[r2SCAN] SiC (P63mc), Cu on Si's site at the C core of the Frank partial of vacancy type, 4H polytype, b = 1/4[0001], ξ along ⟨11-20⟩, faulted (0001) plane, lowest-energy core among those searched, 12.3 Å line length per defect: shortest bond length of Cu at the dislocation core in the -1 charge state = 2.02 angstrom, q_Löwdin(Cu) at the dislocation core, defect charge q = -1 = 1.01 e, distance from the dislocation core center to the most stable site, q = -1 = 0.8 angstrom, ΔV/V (Voronoi) of its most favorable site in the clean core (q = -1) = -1.9 %
[r2SCAN] Hf (P63/mmc), Cu on Hf's site at the I2 stacking fault on (0001): d_min(Cu–X) at the site nearest the fault plane, X = any neighboring atom = 3.093 angstrom, distance between Cu and its closest neighboring atom, far from the fault = 3.064 angstrom, relaxation volume far from the fault = -10.5 Å3
[r2SCAN] AlAs (F-43m), Cu on Al's site at the As core of the 90° Shockley partial, Burgers vector 1/6⟨112⟩, line along ⟨110⟩, glide plane (111), core structure: glide set, with the double-period reconstruction, one defect per 16.1 Å of line: nearest-neighbour distance of Cu in the bulk, charge state -1 = 2.40 angstrom, Lowdin charge of Cu, bulk defect in charge state -1 = 0.82 e, Hirshfeld μ(Cu), bulk site, charge state -1 = 0.30 μ_B
[r2SCAN] AlSb (F-43m), Cu on Al's site at the Sb core of the 30° Shockley partial, Burgers vector 1/6⟨112⟩, line along ⟨110⟩, glide plane (111), core structure: glide set, with its core atoms paired along the line, one defect per 17.5 Å of line: nearest-neighbour distance of Cu in the bulk, charge state -2 = 2.54 angstrom, Lowdin charge of Cu, bulk defect in charge state -2 = 0.65 e
[r2SCAN] GaP (F-43m), Cu on Ga's site at the P core of the Lomer edge dislocation, Burgers vector 1/2⟨110⟩, line along ⟨110⟩, glide plane (001), core structure: 5/7 ring, one defect per 15.4 Å of line (remark: the crystal between the cell's cores is strongly sheared): nearest-neighbour distance of Cu in the bulk, charge state -2 = 2.26 angstrom, Lowdin charge of Cu, bulk defect in charge state -2 = 0.78 e
[r2SCAN] InP (F-43m), Cu on In's site at the In core of the perfect 60° dislocation, Burgers vector 1/2⟨110⟩, line along ⟨110⟩, glide plane (111), core structure: glide set, with a 5/7 ring and a single period, one defect per 16.7 Å of line: shortest bond length of Cu at the dislocation core in the 0 charge state = 2.14 angstrom, q_Löwdin(Cu) at the dislocation core, defect charge q = 0 = 0.63 e, distance from the dislocation core center to the most stable site, q = 0 = 1.5 angstrom, ΔV/V (Voronoi) of its most favorable site in the clean core (q = 0) = 22.7 %